Task: estimate the GGA-PBE result for NaSb2NbO6 (space group P4mm).
Answer: electron effective mass 0.59 m_0